Simulation summary

Q: What does optB86b-vdW on r2SCAN geometries give for a substitutional tungsten impurity at the silicon site (W_Si) in titanium disilicide (TiSi2) in Fddd (rich limits from the elemental reference phases or the onset of spontaneous vacancy formation, neglecting secondary compound phases) (remark: not checked against measurements)?
A: The heat of solution of bulk tungsten at the Ti-rich limit is 1.12 eV and the heat of solution of bulk tungsten at the Si-rich limit is 1.95 eV.

Q: What does DFT-r2SCAN give for the bound C–vacancy pair, with the vacancy on the Al site, in purple plague (AuAl2) in Fm-3m (C next to 4 Al and 1 Au, host Au displaced off the lattice sites, including the vacancy's formation, C taken from CH4 with release of H2, removed Al referred to the pure element) (remark: not checked against measurements)?
A: The solution energy E_sol excluding zero-point energy is 5.10 eV and the zero-point-corrected energy of solution ΔE_sol is 4.51 eV.

Task: estimate the rev-vdW-DF2 on r2SCAN+rVV10 geometries result for one HCl molecule in borophosphosilicate glass with three B and two P to 14 Si (modelled as Si28B6P4O75) (at one cell's lowest site, centred 3.07 Å from the nearest atom of the undisturbed glass, closest contact H to O 1.88 Å) (remark: not checked against measurements; the glass is a bond-switching model; for the intact gas, which may also react with the glass).
Answer: solution energy E_sol (gas-phase reference, negative = bound) -0.35 eV

Q: What does optB86b-vdW on r2SCAN geometries give for Cu on Zr's site in ZrB2 in P6/mmm (rich limits set by the pure elements or spontaneous vacancies, ignoring other compounds) (remark: not checked against measurements; may not be converged with the cell's size)?
A: The heat of solution of bulk copper at the Zr-rich limit is 4.95 eV and the heat of solution of bulk copper at the B-rich limit is 1.79 eV.

Q: What does PBEsol on r2SCAN geometries give for an extra Be atom in amorphous Ti42C17N41 (relaxed from the largest voids, mean over sites) (remark: not checked against measurements; a learned potential made the glass)?
A: The formation energy with μ_Be = E(bulk Be) is -0.77 eV.

Task: estimate the DD-PBE0 on r2SCAN geometries result for a single Mg atom inserted into an amorphous SiN:H network with 20 at.% H (total cell charge 0, mean over cells of the lowest-energy site) (remark: not checked against measurements; the glass is a bond-switching model; the guest binds to a flaw of the glass in some cells).
Answer: dissolution energy with respect to a free Mg atom -2.18 eV

Task: estimate the r2SCAN+rVV10 result for one HCl molecule in Si27C18O45H54 model of organosilicate glass (SiCOH) with a methyl-to-silicon ratio of 2:3 (lowest-energy interstitial site of one cell, centre 2.67 Å from the nearest pristine host atom, shortest contact with the host H···O 1.80 Å) (remark: not checked against measurements; the glass is a bond-switching model).
Answer: solution energy E_sol (gas-phase reference, negative = bound) -0.40 eV and ZPE correction to E_sol 0.06 eV

Q: What does PBEsol on r2SCAN geometries give for an Hf atom dissolved interstitially in amorphous Ta36Si14N50 (relaxed from the largest voids, site-averaged) (remark: not checked against measurements; a learned potential made the glass; the glass settled further at some sites)?
A: The formation energy with μ_Hf = E(bulk Hf) is -2.28 eV.

Q: What does optB86b-vdW on r2SCAN geometries give for a substitutional tungsten impurity at the titanium site (W_Ti) in dititanium nitride (Ti2N) in P4_2/mnm (remark: not checked against measurements)?
A: The solution energy of W relative to bulk W and bulk Ti is 1.46 eV.

Task: estimate the PBEsol on r2SCAN geometries result for an Al atom dissolved interstitially in amorphous Ni50Zr50 (relaxed from the largest voids, site-averaged) (remark: not checked against measurements; a learned potential made the glass).
Answer: formation energy with μ_Al = E(bulk Al) -0.60 eV and formation energy of the saddle-point configuration of the lowest-barrier hop, with μ_Al = E(bulk Al) 0.42 eV

Task: estimate the optB86b-vdW on r2SCAN geometries result for a nickel interstitial (Ni_i) in titanium diboride (TiB2) in P6/mmm (remark: not checked against measurements; may not be converged with the cell's size).
Answer: heat of solution of Ni from bulk nickel 6.89 eV

Q: What does RPBE on rescaled r2SCAN geometries give for Cl at a vacancy trap site in platinum (Pt) in Fm-3m (Cl coordinated by 9 Pt, vacancy formation energy included, Cl from HCl releasing H2) (remark: not checked against measurements; run without spin, though r2SCAN would give the crystal moments)?
A: The solution energy E_sol excluding zero-point energy is 3.75 eV and the solution energy E_sol with r²SCAN ZPE is 3.74 eV.

Task: estimate the PBE0-D3(BJ) on r2SCAN+rVV10 geometries result for one H2O molecule in organosilicate glass (SiCOH) with CH3/Si = 1 (Si22C22O33H66 model) (lowest-energy interstitial site of one cell, centre 2.29 Å from the nearest pristine host atom, shortest contact with the host H···O 2.09 Å) (remark: not checked against measurements; the glass is a bond-switching model).
Answer: solution energy E_sol (gas-phase reference, negative = bound) -0.41 eV

Q: What does PBE0-D3(BJ) on r2SCAN+rVV10 geometries give for one HF molecule in densified amorphous SiO2 network (lowest-energy interstitial site of one cell, centre 2.82 Å from the nearest pristine host atom, shortest contact with the host H···O 1.80 Å) (remark: not checked against measurements; the glass is a bond-switching model)?
A: The solution energy E_sol (gas-phase reference, negative = bound) is -0.41 eV.

Task: estimate the r2SCAN+rVV10 result for one H2 molecule in a-InGaZnO4 (lowest-energy interstitial site of one cell, centre 2.14 Å from the nearest pristine host atom, shortest contact with the host H···O 1.84 Å) (remark: not checked against measurements; a learned potential made the glass; for the intact gas, which may also react with the glass; the energy may include a settling of the glass).
Answer: solution energy E_sol (gas-phase reference, negative = bound) 0.30 eV and ZPE correction to E_sol 0.16 eV

Task: estimate the RPBE on rescaled r2SCAN geometries result for interstitial S in RuSi in Pm-3m (most stable site, S next to 2 Si and 4 Ru, S taken from S2 gas) (remark: not checked against measurements; the small cell strains the interstitial, raising its energy).
Answer: solution energy E_sol excluding zero-point energy 5.80 eV and solution energy E_sol with r²SCAN ZPE 5.85 eV